Calculated properties

| Formula | Case | Method | Remark | Result |
|---|---|---|---|---|
| prereaction complex for the ligand exchange YCl3(g) + Al(CH3)3(g) → Y(CH3)Cl2(g) + Al(CH3)2Cl(g) | spin singlet | ωB97M-V//ωB97X-D3(BJ) | not checked against measurements | enthalpy at 298 K relative to the separated reactants -76.5 kJ/mol |
| orthorhombic Pca2₁ Hf0.5Zr0.5O2 | (011) film with εxx = εyy = -3% in the film plane, one quasirandom Hf16Zr16O64 supercell, monodomain, index 1 for the long axis, index 3 for the polarization direction relative to fluorite | r2SCAN+rVV10 | - | clamped-ion piezoelectric constant e33 0.67 C/m²; internal-strain part of the piezoelectric constant e33 -2.51 C/m²; clamped-ion elastic constant C33 475 GPa |
| F⁻-induced Si–O bond scission in the SiO2 model cluster Si(OSiH3)2(OCH3)-OSiH3 in water | 1 M etchant, 3 more waters treated explicitly, associative channel | LC-ωPBE-D3(BJ)/SMD//B3LYP-D4 | this method missed its lab check | Gibbs energy barrier at 25 °C (largest rise from the reactants or any minimum reached first) 91.6 kJ/mol; log10 of the Eyring rate per bond in s⁻¹ (25 °C, 1 mol/L of etchant) -3.3 |
| InGaZnO4 (amorphous, low density, 5.24 g/cm³) | O atom (bonded to 2 In and 1 Zn; 3.60 Å from the defect) at an O vacancy (charge 0; the missing O was bonded to 2 In and 2 Zn; nearest metals In at 1.7 Å, Zn at 1.9 Å, In at 2.1 Å, Zn at 2.1 Å and Ga at 3.4 Å) | r²SCAN | such values missed their lab check; a learned potential made the glass | quadrupole coupling C_Q of ¹⁷O 4.82 MHz; field-gradient asymmetry η 0.47 |
| polar dissociation of an isolated Ir(PF3)3 molecule to Ir(PF3)2⁺ and PF3⁻ by electron impact | - | ωB97M-V//ωB97X-D3(BJ) | not checked against measurements | thermochemical threshold energy at 0 K 9.75 eV |
| H-for-O substitution in a monoclinic HfO2(010) stack with TiN(001) electrodes on both sides and 3.7 extra O per nm² | 2.0 Å from the outermost atomic plane of the electrode at interface 1, coordinated by 2 Hf and 1 Ti, 9.4×10¹³ cm⁻² | PBEsol | one site in one model | number of Bader electrons that the electrode gains from the defect 0.52; Bader charge of the H atom -0.61 e |
| gas-phase dissociative electron attachment e⁻ + V(NMe2)3 → V(NMe2)2⁻ + NMe2 | - | PBE0-D3(BJ)//ωB97X-D3(BJ) | not checked against measurements; a ground state's spin is unsure | thermochemical threshold energy at 0 K 2.59 eV |
| Xe + Ba system (two neutral atoms in free space) | lowest state found, φ defined by V(r) = (Z_1Z_2e²/4πε_0r)φ(r) | scalar-relativistic r2SCAN | not checked against measurements | screening function (1.4 Å apart) 0.00305; screening function (1.5 Å apart) 0.00240; screening function (1.6 Å apart) 0.00190; screening function (1.8 Å apart) 0.00116; screening function (2 Å apart) 0.000692; screening function (2.2 Å apart) 0.000408 |